According to r2SCAN meta-GGA, Hf2Rh5P [Pbam] has a hafnium 5d occupation number per atom of 2.8, a hafnium 5d band centre (filled states only, Fermi level at zero) of -3.62 eV, a rhodium 4d occupation number per atom of 8.3, a rhodium 4d band centre (filled states only, Fermi level at zero) of -3.03 eV, a phosphorus 3p occupation number per atom of 3.4 and a phosphorus 3p band centre (filled states only, Fermi level at zero) of -5.48 eV.